At the HSE06 ΔSCF on r²SCAN+rVV10 geometries level, an N atom (bonded to 2 C and Zr; one of 2 alike) of intact adsorbed Zr(NMe2)4 on fluorinated monoclinic HfO2(-111) with a surface F density of 18.3 × 10¹⁴ cm⁻² (adsorption density 0.76 nm⁻²) (remark: its lab check passed, but had no case like this; the surface is metastable, as it has a lower form; a bond of the surface opens) shows a core-level N 1s binding energy (from the vacuum level of the adsorbate-free surface, calibrated to one measured line) of 404.48 eV.